Calculated properties

With HSE06 (partly with r²SCAN force constants) + T-matrix and Boltzmann transport, we obtain for Zn_Si in 4H-SiC (4H polytype, Si(h) site, q = -2, no phonon-carrier scattering, defect concentration 1×10²⁰ cm⁻³) (remark: the same calculation in r2SCAN missed its lab check on dopants that give free carriers; the defect's scattering is probably a little low; from a small supercell, whose images affect the defect strongly) a mean phonon-defect scattering rate from the force-constant change alone (2 THz) of 0.040 ns⁻¹, a mean phonon-defect scattering rate from the force-constant change alone (3 THz) of 0.21 ns⁻¹, a mean phonon-defect scattering rate from the force-constant change alone (4 THz) of 0.76 ns⁻¹, a mean phonon-defect scattering rate from the force-constant change alone (6 THz) of 10 ns⁻¹, a mean phonon-defect scattering rate from the force-constant change alone (8 THz) of 110 ns⁻¹ and a mean phonon-defect scattering rate from the force-constant change alone (12 THz) of 76 ns⁻¹. With r²SCAN + T-matrix and Boltzmann transport, we obtain for Mn on Si's site in diamond cubic Si [Fd-3m] (neutral, 3 unpaired electrons, 1e20 defects/cm³) (remark: this method missed its lab check; leaves out scattering by the defect's spin or reorientation; rough, as its electronic state depends on the k-points; sensitive to a small gap between the defect's levels) a mean phonon-defect scattering rate from the force-constant change alone (1 THz) of 13 ns⁻¹, a mean phonon-defect scattering rate from the force-constant change alone (1.5 THz) of 430 ns⁻¹, a mean phonon-defect scattering rate from the force-constant change alone (2 THz) of 460 ns⁻¹, a mean phonon-defect scattering rate from the force-constant change alone (3 THz) of 120 ns⁻¹, a mean phonon-defect scattering rate from the force-constant change alone (4 THz) of 170 ns⁻¹ and a mean phonon-defect scattering rate from the force-constant change alone (6 THz) of 130 ns⁻¹. With PBEsol (partly with r²SCAN force constants) + T-matrix and Boltzmann transport, we obtain for As_Ga in monoclinic Ga2O3 (q = +2 defects on Ga(oct) sites at 1E20/cm³, excl. free-carrier scattering) (remark: the same calculation in r2SCAN missed its lab check on dopants that give free carriers; the defect's scattering is probably a little low) a mean phonon-defect scattering rate from the force-constant change alone (1.5 THz) of 0.82 ns⁻¹, a mean phonon-defect scattering rate from the force-constant change alone (2 THz) of 4.9 ns⁻¹, a mean phonon-defect scattering rate from the force-constant change alone (3 THz) of 18 ns⁻¹, a mean phonon-defect scattering rate from the force-constant change alone (4 THz) of 45 ns⁻¹ and a mean phonon-defect scattering rate from the force-constant change alone (6 THz) of 63 ns⁻¹. With r²SCAN + T-matrix and Boltzmann transport, we obtain for Sr_Al in corundum (Al2O3) (charge state -1, off-center Sr, free-carrier scattering neglected, defect concentration 1×10²⁰ cm⁻³) (remark: this method missed its lab check on dopants that give free carriers; the defect's scattering is probably a little low) a mean phonon-defect scattering rate from the force-constant change alone (2 THz) of 0.65 ns⁻¹, a mean phonon-defect scattering rate from the force-constant change alone (3 THz) of 3.4 ns⁻¹, a mean phonon-defect scattering rate from the force-constant change alone (4 THz) of 13 ns⁻¹, a mean phonon-defect scattering rate from the force-constant change alone (6 THz) of 140 ns⁻¹, a mean phonon-defect scattering rate from the force-constant change alone (8 THz) of 160 ns⁻¹ and a mean phonon-defect scattering rate from the force-constant change alone (12 THz) of 220 ns⁻¹. With PBEsol (partly with r²SCAN force constants) + T-matrix and Boltzmann transport, we obtain for Ag on C's site in C [Fd-3m] (neutral, 3 unpaired electrons, 1e20 defects/cm³) (remark: the same calculation in r2SCAN missed its lab check; leaves out scattering by the defect's spin or reorientation; from a small supercell, whose images affect the defect strongly) a mean phonon-defect scattering rate from the force-constant change alone (4 THz) of 0.33 ns⁻¹, a mean phonon-defect scattering rate from the force-constant change alone (6 THz) of 1.8 ns⁻¹, a mean phonon-defect scattering rate from the force-constant change alone (8 THz) of 7.6 ns⁻¹, a mean phonon-defect scattering rate from the force-constant change alone (12 THz) of 240 ns⁻¹, a mean phonon-defect scattering rate from the force-constant change alone (16 THz) of 130 ns⁻¹ and a mean phonon-defect scattering rate from the force-constant change alone (24 THz) of 95 ns⁻¹. With PBEsol (partly with r²SCAN force constants) + T-matrix and Boltzmann transport, we obtain for Ca_Al in 2H-AlN (q = -1, defect density 1×10²⁰ cm⁻³, without phonon-carrier scattering) (remark: the same calculation in r2SCAN missed its lab check on dopants that give free carriers; the defect's scattering is probably a little low) a mean phonon-defect scattering rate from the force-constant change alone (2 THz) of 0.80 ns⁻¹, a mean phonon-defect scattering rate from the force-constant change alone (3 THz) of 5.6 ns⁻¹, a mean phonon-defect scattering rate from the force-constant change alone (4 THz) of 39 ns⁻¹, a mean phonon-defect scattering rate from the force-constant change alone (6 THz) of 160 ns⁻¹, a mean phonon-defect scattering rate from the force-constant change alone (8 THz) of 81 ns⁻¹ and a mean phonon-defect scattering rate from the force-constant change alone (12 THz) of 33 ns⁻¹.